{"formula": "cubic Ni₃Si", "sg": "Fm3̄m", "xc": "GGA-PBEsol", "average DOS within approximately ±0.2 eV of the Fermi level [states/eV per atom]": 0.657, "⟨vF⟩ [10⁵ m/s]": 4.575}
{"formula": "orthorhombic WO₃", "sg": "Pbcn", "case": "at 12 GPa", "xc": "r²SCAN", "remark": "doubtful: the result may have an error that comes from the set-up or the analysis", "harmonic average of the effective mass of holes over crystal directions [mₑ]": 3.895}
{"formula": "orthorhombic ordered Sr₂Ta₀.₅Nb₀.₅NO₃", "sg": "Amm2", "xc": "LDA", "remark": "doubtful", "average electron effective mass [mₑ]": 0.30}
{"formula": "orthorhombic MoS₃", "sg": "Pnma", "xc": "LDA", "average electron effective mass [mₑ]": 1.02}
{"formula": "Ca2MgSi2Se7", "sg": "P-421m", "xc": "LDA", "remark": "doubtful: it includes the strain energy of another functional's geometry", "formation enthalpy [eV per atom]": -1.03}
{"formula": "tetragonal CdGeP₂", "sg": "P4̄m2", "xc": "HSE", "calculated VBM–CBM gap [eV]": 0.53, "observed": "CdGeP2 (I-42d): band gap = 1.8 eV (0 K)"}
{"formula": "RbCO", "sg": "I4/mmm", "xc": "MACE-MPA-0 (machine-learned potential)", "formation enthalpy [eV per atom]": -0.95}
{"formula": "trigonal ordered Ga₀.₅Al₀.₅Sb₀.₂₅As₀.₇₅", "sg": "P3m1", "xc": "GGA-PBEsol", "lowest zone-center optical phonon frequency (negative if imaginary) [cm⁻¹]": 42.49}